Calculated properties

HfGe₄S₆ in R3c
functional: r2SCAN+rVV10
ΔEf: -0.49 eV per atom